Calculated properties

Task: estimate the r2SCAN+rVV10 result for I41/amd Sn(101) on Fm-3m PrH2(111).
Answer: work of separation 1.35 J/m², shortest distance across 3.18 Å and contact potential 1.22 eV

Task: estimate the r2SCAN+rVV10 result for R-3c GaF3(11-20) on Fm-3m NaF(100).
Answer: work of separation 0.575 J/m², shortest distance across 1.85 Å and interface dipole 3.79 eV